DFT results

Si2H6 adsorbed on Si-terminated TaSi2(10-12) precovered with 15.7 F per nm², 1.53 nm² cell by rev-vdW-DF2 (remark: the surface itself rearranges; the layer rearranges into a lower form than its reference; it may split as it lands; the layer has a lower arrangement that the search missed; the search may have missed a lower arrangement of the layer; may include a further rebuilding of the surface) => nearest-neighbour H_ads–Si_surf distance 1.90 angstrom, d_max(Si-H) within the adsorbate 1.57 angstrom, d_Si–Si of the adsorbed species 2.35 angstrom
atomic H adsorbed on Si-terminated NiSi2(111) precovered with 6.1 I per nm², 1.15 nm² cell by rev-vdW-DF2 => nearest-neighbour H_ads–Si_surf distance 1.50 angstrom